First-principles data

RPBE on r²SCAN+rVV10 geometries run on lone ruthenium atom on a free-standing one-layer 1H-WSe2 membrane with one missing Se atom in the top face (remark: not checked against measurements; from below, a trap on the path costs more to leave; assumes that the spin changes freely) finished: barrier to pass through the sheet from where it lands (from above) = 3.40 eV, barrier to pass through the sheet from where it lands (from below) = 1.00 eV
HSE06+rVV10 on r²SCAN+rVV10 geometries run on one Re atom on free-standing pristine monolayer 1H-MoTe2 (remark: not checked against measurements; a trap on the path costs more to leave) finished: barrier to pass through the sheet from where it lands = 0.04 eV